r²SCAN+D4 gives ordered InP$_{0.75}$Sb$_{0.25}$ (space group Amm2) (+0.75% biaxial strain parallel to (100)) an energy relative to the unstrained cell of 1.082 meV/atom and a mean in-plane stress, positive in tension of 0.843 GPa.
PET-OMAD-S (machine-learned potential) predicts that cubic BaF2 (space group Fm-3m) (-3% biaxial strain in the (001) plane, other dimensions held) has an energy relative to the unstrained cell of 15.76 meV/atom and a mean in-plane stress, positive in tension of -4.497 GPa.
SevenNet-0 (machine-learned potential) predicts that NbNi2 (space group Cmcm) (-0.8% biaxial strain in the (001) plane) has an energy relative to the unstrained cell of 1.616 meV/atom and a mean in-plane stress, positive in tension of -2.549 GPa.
LDA gives NaBO2 (space group Cmc21) (+1.5% uniaxial strain along [010]) (remark: doubtful: it relaxed to a cell whose proportions differ from the given one's by over 8%) an energy relative to the unstrained cell of 0.569 meV/atom and a uniaxial stress, positive in tension of 1.126 GPa.
HISS+SOC gives CdGa4Bi4Te (space group R3m) (-1.5% biaxial strain in the (11-20) plane) an energy relative to the unstrained cell of 4.699 meV/atom and a mean in-plane stress, positive in tension of -1.533 GPa.
PBEsol gives B-V2O5 (space group C2/c) (+1.5% shear strain between [001] and [010]) an energy relative to the unstrained cell of 0.358 meV/atom and a shear stress of 0.761 GPa.
SCAN+rVV10 predicts that GeO$_4$Ti (space group I-4m2) (-3% biaxial strain parallel to (001)) has an energy relative to the unstrained cell of 23.25 meV/atom and a mean in-plane stress, positive in tension of -10.30 GPa.
PET-MAD-S 1.6 (machine-learned potential) predicts that BaZnO2 (space group P3121) (-3% uniaxial strain along [1-100], other dimensions held) has an energy relative to the unstrained cell of 6.648 meV/atom and a uniaxial stress, positive in tension of -4.330 GPa.